First-principles data

When a 2D sheet of InSbSeTe₂ (with the lattice vectors of BiSbSeTe₂) is calculated with PBEsol (remark: doubtful), the ionization potential is 5.5 eV. When SnZnN₂ in Pmn2₁ is calculated with LAK, the relative energy vs. Pna21 ordering is 102.1 meV per atom. We ran PBEsol on V3Mn3Sn2 in Amm2 (+0.8% biaxial strain in the (001) plane) and found that its net magnetization is 0.4 μB per atom. We ran r2SCAN on MgCdGa2Al2O8 in Imm2 (+1% uniaxial strain along [100]) and found that its longest O bond length in the first coordination shell is 2.100 Å and its mean lateral strain ε_lat is -0.297 %.